Computed values

NaAgCl2 [P4/mmm] / PW91 (remark: doubtful: it includes the strain energy of another functional's geometry) / energy of mixing from AgCl and NaCl in the Fm-3m structure: -5.931 meV/atom